Calculated properties

| Compound | Space group | System | Theory | Average lattice thermal conductivity at room temperature (BTE, r2SCAN) with the atomic mass of one element changed [W/(m·K)] | Lattice thermal conductivity along the most conductive direction at room temperature (BTE, r2SCAN, atomic mass of one element changed) [W/(m·K)] | Lattice thermal conductivity along the least conductive direction at room temperature (BTE, r2SCAN, one element's atomic mass modified) [W/(m·K)] | κ$_{L}$,max/κ$_{L}$,min at room temperature (r²SCAN, BTE, mass of one element modified) | r2SCAN BTE isotope-pure κ$_{ph}$ at room temperature, averaged over directions, with one element assigned a different mass [W/(m·K)] | Average phonon linewidth-to-frequency ratio at room temperature from the r2SCAN Boltzmann transport equation with the mass of one element modified [%] |
|---|---|---|---|---|---|---|---|---|---|
| ordered Cd$_{0.2}$Zn$_{0.8}$Se | I$\bar{4}$m2 | temperature: 300, mass of: Cd, mass: 65.4 | Boltzmann equation in r2SCAN+rVV10, with Cd's mass set to 65.4 | 9.23 | 10.27 | 7.17 | 1.43 | 9.54 | 1.29 |
| Cu2CdSnTe2Se2 | C2 | temperature: 300, mass of: Cd, mass: 200.6 | Boltzmann equation in r2SCAN+rVV10, with Cd's mass set to 200.6 | 3.24 | 3.47 | 2.84 | 1.22 | 3.27 | 2.75 |
| O3-ScNaO$_{2}$ | R$\bar{3}$m | temperature: 300, grain: 20, mass of: Na, mass: 6.9 | Boltzmann equation in r2SCAN, with Na's mass set to 6.9 | 17.97 | 23.04 | 7.83 | 2.94 | 17.99 | 1.30 |
| MgZnO2 | R-3m | temperature: 300, mass of: Zn, mass: 24.3 | Boltzmann equation in r2SCAN, with Zn's mass set to 24.3 | 21.04 | 21.81 | 19.48 | 1.12 | 21.87 | 1.80 |
| CdGeAsP | I2$_{1}$2$_{1}$2$_{1}$ | temperature: 300, mass of: Cd, mass: 65.4 | Boltzmann equation in r2SCAN, with Cd's mass set to 65.4 | 10.44 | 10.93 | 10.16 | 1.08 | 10.60 | 1.17 |
| Ca$_{3}$BO$_{3}$As | P6$_{3}$/mmc | temperature: 300, mass of: Ca, mass: 137.3 | Boltzmann equation in r2SCAN, with Ca's mass set to 137.3 | 2.19 | 2.43 | 2.07 | 1.17 | 2.25 | 3.61 |
| CdGe$_{2}$O$_{5}$ | P$\bar{1}$ | temperature: 300, mass of: Cd, mass: 40.1 | Boltzmann equation in r2SCAN, with Cd's mass set to 40.1 | 5.31 | 6.65 | 4.24 | 1.57 | 5.34 | 2.36 |
| Ca6N3I2Cl | P-3m1 | temperature: 300, grain: 20, mass of: Cl, mass: 79.9 | Boltzmann equation in r2SCAN, with Cl's mass set to 79.9 | 3.90 | 4.78 | 2.14 | 2.23 | 3.93 | 3.11 |